[rev-vdW-DF2] CHCHCCHCHCO* on Rh(100): net adsorbate charge (Bader partitioning of the electron density) = -0.90 e, work function change upon adsorption at one adsorbate per 1.16 nm² = -0.60 eV, highest harmonic wavenumber of the adsorbate = 3025 cm-1
[rev-vdW-DF2] SiIOCH3 adsorbed on Si-terminated ZrSi2(021) (axes c < a < b): net adsorbate charge (Bader partitioning of the electron density) = -0.16 e, work function change upon adsorption at one adsorbate per 0.92 nm² = -0.27 eV, highest harmonic wavenumber of the adsorbate = 3022 cm-1
[rev-vdW-DF2] C2H5 adsorbed on Mo(110) with an O precoverage of 10.7 nm⁻², 1.12 nm² cell (remark: the layer has a lower arrangement that the search missed): net adsorbate charge (Bader partitioning of the electron density) = -0.30 e, Δφ on adsorption = -0.39 eV, highest harmonic wavenumber of the adsorbate = 2997 cm-1
[rev-vdW-DF2] AlH(CH3)2_ad on the IrAl(110) facet terminated by both Al and Ir in the presence of 3.9 preadsorbed aluminum atoms per nm², 1.02 nm² cell (remark: it may split as it lands): net adsorbate charge (Bader partitioning of the electron density) = -0.29 e, Δφ on adsorption = 0.27 eV, highest harmonic wavenumber of the adsorbate = 3006 cm-1
[rev-vdW-DF2] SiH2I2 adsorbate on a C54-type TiSi2(111) slab with Si termination and 10.3 preadsorbed CH3 per nm², 1.36 nm² cell (remark: the surface itself rearranges; the layer rearranges into a lower form than its reference; the layer has a lower arrangement that the search missed; may include a further rebuilding of the surface): net adsorbate charge (Bader partitioning of the electron density) = 0.02 e, Δφ on adsorption = -0.08 eV, highest harmonic wavenumber of the adsorbate = 2201 cm-1
[rev-vdW-DF2] I_ad on the Si-terminated Mo3Si(110) slab already carrying 8.9 Cl adatoms per nm², 1.35 nm² cell (remark: the layer rearranges into a higher form than its reference, and a lower one may exist): net adsorbate charge (Bader partitioning of the electron density) = -0.26 e, Δφ on adsorption = -0.29 eV, highest harmonic wavenumber of the adsorbate = 139 cm-1
[rev-vdW-DF2] PF3_ad on the RhAl(110) facet terminated by both Al and Rh in the presence of 11.9 preadsorbed aluminum atoms per nm², 1.01 nm² cell: net adsorbate charge (Bader partitioning of the electron density) = -0.47 e, Δφ on adsorption = 0.10 eV, highest harmonic wavenumber of the adsorbate = 823 cm-1
[rev-vdW-DF2] CCCHCC(ads) on (Al,Co)-terminated CoAl(110) with I preadsorbed at 3.3 nm⁻², 0.91 nm² cell: net adsorbate charge (Bader partitioning of the electron density) = -2.30 e, Δφ on adsorption = 0.11 eV, highest harmonic wavenumber of the adsorbate = 3032 cm-1